DFT results

Formula	Space group	System	Functional	Remark	Result
rhombohedral Al7P6As	R3m, no. 160	V_P^{0} (site 3 of 6), 56-site supercell	AM05	doubtful: the moment doesn't fit the electron count, so bands are partly filled on this k-mesh	net spin moment of the cell 0.555 μB; largest spin moment on one atom 0.029 μB
CrLiBr4	-	Cr_Li^{0} in a sheet, 36-site supercell	r2SCAN+rVV10	-	net spin moment of the cell 23 μB; largest spin moment on one atom 3.685 μB
tetragonal CuAuMg4	I422, no. 97	Mn_Cu, 1 of 4 replaced	r2SCAN+rVV10	doubtful	net spin moment of the cell 3.645 μB
rhombohedral AcCsSSe	R3m, no. 160	Cu_i^{0}, 28-site supercell	DFT (r2SCAN)	doubtful	net spin moment of the cell 0.239 μB; largest spin moment on one atom 0.009 μB
cubic TiSrO3	Pm-3m, no. 221	Gd_Ti, dopant: Gd, 7.14%	DFT-PBEsol	-	net spin moment of the cell 6.033 μB; largest spin moment on one atom 6.659 μB
chalcopyrite GaAgSe2	-	Mo_Ga, 1 of 10 replaced	r2SCAN+D3(BJ)-ATM	-	net spin moment of the cell 1.009 μB; largest spin moment on one atom 0.765 μB
orthorhombic K2P3	Fddd, no. 70	V_P^{0} (site 1 of 2), 40-site supercell	DFT (r2SCAN)	-	net spin moment of the cell 1 μB; largest spin moment on one atom 0.169 μB
hexagonal MoTe2	-	Ag_Mo, 1 of 8 replaced	DFT (r2SCAN)	doubtful: the moment doesn't fit the electron count, so bands are partly filled on this k-mesh	net spin moment of the cell 1.221 μB; largest spin moment on one atom 0.928 μB
orthorhombic ZrGeSiN4	I2_12_12_1, no. 24	Al_Ge, 1 of 4 replaced	r2SCAN+D3(BJ)	-	net spin moment of the cell 0.924 μB; largest spin moment on one atom 0.210 μB
monoclinic ZrHfSrBaO6	P2_1, no. 4	Sc_Ba, 1 of 4 replaced	LC-ωPBE	-	net spin moment of the cell 1 μB; largest spin moment on one atom 0.703 μB
ilmenite-type SnCdO3	-	Be_Sn, 1 of 8 replaced	DFT-PBEsol	-	net spin moment of the cell 2 μB; largest spin moment on one atom 0.329 μB
ScAlO3 perovskite	Pnma	Ru substituting for Al, 1 in 8	DFT (r2SCAN)	-	net spin moment of the cell 1 μB; largest spin moment on one atom 0.688 μB
triclinic CdBaP2O7	P-1, no. 2	V_P^{0} (site 1 of 2), 44-site supercell	DFT (r2SCAN)	-	net spin moment of the cell 1 μB; largest spin moment on one atom 0.330 μB
rhombohedral CaRb4Br6	R-3c, no. 167	V_Ca^{0}, 44-site supercell	DFT-PBEsol	-	net spin moment of the cell 2 μB; largest spin moment on one atom 0.144 μB
ReO3-type WO3	-	Re_W, 1 of 8 replaced	DFT (LDA)	doubtful	net spin moment of the cell 0.333 μB; largest spin moment on one atom 0.042 μB
tetragonal zircon VBiO4	-	Ni_Bi, 1 of 8 replaced	vdW-DF2	-	net spin moment of the cell 3 μB; largest spin moment on one atom 1.796 μB
K4HClBr2	P2/m	Se substituting for Cl, 1 in 4	DFT-PBEsol	-	net spin moment of the cell 1 μB
cubic Ir3Cr	Pm-3m, no. 221	Ru_Cr, 1 of 8 replaced	DFT (LDA)	doubtful	net spin moment of the cell 9.068 μB
beta-In2S3	-	Ge_In (site 1 of 3), 1 of 16 replaced	hybrid DFT (HSE06)	doubtful	net spin moment of the cell 0.000 μB; largest spin moment on one atom 0.000 μB
cubic CoAgRb2Cl6	Fm-3m, no. 225	Zn_Co, 1 of 4 replaced	DFT (r2SCAN)	-	net spin moment of the cell 5 μB; largest spin moment on one atom 2.030 μB
tetragonal AlAgTe2	I-42d, no. 122	Cr_Al, 1 of 10 replaced	DFT (r2SCAN)	-	net spin moment of the cell 3 μB; largest spin moment on one atom 3.534 μB
trigonal GaRuU	P31m, no. 157	V_Ru^{0} (next to 3 Ga and 6 U), 27-site supercell	DFT (LDA)	doubtful	net spin moment of the cell 0.000 μB
trigonal Ga5In3Se8	P3m1, no. 156	Pb_Ga (site 4 of 5), 1 of 15 replaced	r2SCAN+D3(BJ)	doubtful	net spin moment of the cell 0.333 μB; largest spin moment on one atom 0.046 μB
cubic BP	-	Te_B, 1 of 27 replaced	DFT-PBEsol	doubtful: the moment doesn't fit the electron count, so bands are partly filled on this k-mesh	net spin moment of the cell 0.615 μB; largest spin moment on one atom 0.042 μB